Simulation summary

Task: estimate the LAK on r2SCAN geometries result for an O atom (bonded to 4 In; 2.38 Å from the defect) at an O vacancy holding one H (charge +1; as H on metal; the missing O was bonded to 3 In and 1 Zn; nearest metals Zn at 1.7 Å, In at 2.2 Å, In at 2.5 Å, In at 2.6 Å and In at 3.4 Å) in amorphous In-Ga-Zn oxide (In:Ga:Zn = 3:1:2) (remark: such values missed their lab check; a learned potential made the glass; includes a lasting rearrangement of the glass).
Answer: ¹⁷O QCC (C_Q) 0.95 MHz

Q: What does r2SCAN+rVV10 give for initially bare Si0.5Ge0.5(100), with buckled dimers (p(2×2)), after adsorbing 4.9 HF per nm² (1.23 nm² surface cell) (remark: a rebuilt layer, which a real surface needn't reach; one random arrangement of the alloy)?
A: The nbb,broken per simulation cell is 8.

Task: estimate the DFT-r2SCAN result for Pb segregated at the Σ7 (321)[-111] symmetric tilt grain boundary in fcc Au (solute concentration at the boundary of 1 atom/0.95 nm²) (remark: only its sign was checked against measurements).
Answer: Δ(2γ_int) per solute atom in the Rice-Wang model, solute in the as-cleaved position (negative = embrittling) -0.69 eV and segregation-induced change in ideal work of fracture per unit area, solute staying at its as-cleaved site -0.12 J m-2

Q: What does ωB97M-V//PBE0-D3(BJ) give for the gas-phase reaction ReCl2 → ReCl + Cl (remark: a ground state's spin is unsure)?
A: The bond strength as the dissociation enthalpy at T = 298 K is 440.1 kJ/mol, the ΔrG (298 K, 1 bar) is 403 kJ/mol, the ΔrG (500 K, 1 bar) is 376 kJ/mol and the ΔrG (700 K, 1 bar) is 348 kJ/mol.